First-principles data

Compound; Case; Method; Remark; Mean W-O bond length between added atoms and substrate [Å]
bcc W(110) under a thin melt-quenched SiO2 layer deposited with about 4 extra O atoms per nm²; layer with 44 atoms nm⁻², mean of 2 structures, cell cross-section 114 Å²; DFT-r2SCAN; a learned potential made the layer; 2.12